We ran MEAM (force field) on the (0001) surface of MoPd2 [R-3m] (13.4 Å film) and found that its surface energy per unit area is 1.11 J/m².

We ran HSE06 on the (10-10) surface of Ti2RuAl3 [P63/mmc] (13.2 Å film) (remark: doubtful: it includes the strain energy of another functional's geometry) and found that its surface energy per unit area is 1.74 J/m².

When the (0 1 0) face of Ag2SiTe3 [No. 36] (thickness t = 11.4 Å) is calculated with r²SCAN+D3(BJ)+SOC (remark: doubtful: it includes the strain energy of another functional's geometry), the surface energy per unit area is 0.31 J/m².

We ran PET-OMat-S (machine-learned potential) on the (1 1 0) face of intermetallic PuIn [No. 123] (thickness t = 11.0 Å) and found that its surface energy per unit area is 0.87 J/m².

We ran SevenNet-l3i5 (machine-learned potential) on the (11-20) surface of CsRbLa2O4 [P-6m2] (5.6 Å film) and found that its surface energy per unit area is 0.57 J/m².

We ran PBEsol on the (10-10) face of HfMoSi (hafnium molybdenum silicide) [No. 189] (thickness t = 12.1 Å) and found that its surface energy per unit area is 2.59 J/m².

We ran PBEsol on the (0 1 0) face of Ga2InBAs4 [No. 8] (thickness t = 9.8 Å) and found that its surface energy per unit area is 0.49 J/m².

We ran HSE06 on the (11-20) surface of SrRhAs [P63/mmc] (6.2 Å film) (remark: doubtful: it includes the strain energy of another functional's geometry) and found that its surface energy per unit area is 0.92 J/m².

We ran MACE-MPA-0 (machine-learned potential) on the (001) surface of SrOsO3 [C2/m] (12.3 Å film) and found that its surface energy per unit area is 1.10 J/m².

We ran PBEsol on the (11-20) face of intermetallic TiTa2Ru4Al [No. 166] (thickness t = 6.5 Å) and found that its surface energy per unit area is 2.75 J/m².

We ran MACE-MPA-0 (machine-learned potential) on the (010) surface of Ag7Cu2 [P-1] (9.6 Å film) and found that its surface energy per unit area is 0.92 J/m².

When the (100) surface of ZrNbSb [Pnma] (11.0 Å film) is calculated with r²SCAN+SOC (remark: doubtful: it includes the strain energy of another functional's geometry), the surface energy per unit area is 2.20 J/m².

When the (1 1 0) face of intermetallic Hf2NbGa [No. 123] (thickness t = 7.3 Å) is calculated with BEEF-vdW (remark: doubtful: it includes the strain energy of another functional's geometry), the surface energy per unit area is 1.86 J/m².

When the (1 0 1) face of Hf2Ti4In2C (hafnium titanium indium carbide) [No. 139] (thickness t = 4.9 Å) is calculated with r²SCAN+SOC (remark: doubtful: it includes the strain energy of another functional's geometry), the surface energy per unit area is 1.69 J/m².

When the (1 1 1) face of Mg2Sc6O (magnesium scandium oxide) [No. 225] (thickness t = 5.2 Å) is calculated with r2SCAN, the surface energy per unit area is 1.31 J/m².

We ran r2SCAN on the (0001) face of intermetallic Ru4Co [No. 166] (thickness t = 10.6 Å) (remark: doubtful) and found that its surface energy per unit area is 2.51 J/m².